First-principles data

| Crystal | Case | Method | Remark | Result |
|---|---|---|---|---|
| B substituting for Si, plus added H, near the SiO₂/Si(001) interface in structural model 2 | in the amorphous SiO₂, 0.6 Å away from interface 1 | TASK | one site in one model; one charge is only metastable; the same calculation in HSE06 missed its lab check | thermodynamic transition level ε(+2/+1) relative to the Si valence band maximum -0.25 eV; thermodynamic transition level ε(+2/0) relative to the Si valence band maximum -1.29 eV; thermodynamic transition level ε(+1/0) relative to the Si valence band maximum -2.33 eV |
| O vacancy near the interface in HfO₂/SiO₂/Si(110) | 0.1 Å into the amorphous HfO2 from interface 2, the first interface of SiO2 with HfO2, at a site bonded to 2 Hf + 1 Si | HSE | one site in one model; a nearby site is lower; a lower state of another sort isn't counted; a lower structure may be missing; this method missed its lab check | thermodynamic transition level ε(+2/+1) relative to the Si valence band maximum 0.42 eV; (+2/+1) charge transition level below the CBM of Si 0.71 eV; +2/+1 CTL referenced to the VBM of amorphous SiO₂ 4.13 eV; Ec − E(+2/+1), amorphous SiO₂ 3.34 eV; +2/+1 CTL referenced to the VBM of amorphous HfO₂ 3.27 eV; Ec − E(+2/+1), amorphous HfO₂ 2.29 eV |
| complex of hydrogen with silicon-site gold close to where Si₄O₅N₂ meets (001)-oriented Si | 3.4 Å deep in Si, measured from interface 1 | HISS | one site in one model; one charge is only metastable; not checked against measurements | thermodynamic transition level ε(-1/-2) relative to the Si valence band maximum 1.53 eV |